Calculated properties

r2SCAN+rVV10 predicts that the band of the scissor of CH2 bonded to C and Zn (one mode per cell) at the reacting site after the step O-H* + ZnEt2 → O-ZnEt* + C2H6 on hydroxylated (-111) face of monoclinic-phase HfO2 with singly coordinated OH at 2.3 nm⁻² and bridging OH at 2.3 nm⁻² (1.3 nm² surface cell) (remark: such values missed their lab check in r2SCAN+rVV10; the product may have lower forms) has a vibrational frequency in the harmonic approximation of 1446 1/cm.
HSE06 at r2SCAN's lattice gives oxygen-site fluorine complexed with an oxygen vacancy defect (FO–VO) in alpha-quartz O2Si (charge 0, C1 symmetry, local vibrational mode: the only one, mainly a stretch of Si-F, in a phonon gap) (remark: its lab check passed, but had no case like this; may lie within the host's longitudinal optical band) a vibrational frequency in the harmonic approximation of 925 1/cm.
HSE06 at r2SCAN's lattice gives silicon-site carbon complexed with an interstitial hydrogen atom (C_Si–H_i) in beta-N4Si3 (charge -1, Cs symmetry, local vibrational mode: the 2nd highest of 4 found about its light atoms, a bend or wag of H across its bond to C) (remark: the defect has a further local mode, which wasn't calculated) a vibrational frequency in the harmonic approximation of 1441 1/cm.
PBEsol predicts that the band of the rock of CH3 bonded to Si (the 3rd highest in wavenumber of 3 such; 2 modes per cell) at the reacting site after the step N-H* + SiMe3(NMe2) → N-SiMe3* + HNMe2 on Si(100)-(2×1), with one NH2 and one H on each dimer, and every NH2 on the same side of the row (1.2 nm² cell) (remark: the product may have lower forms) has an ω_harm (intensity-weighted mean) of 645 1/cm.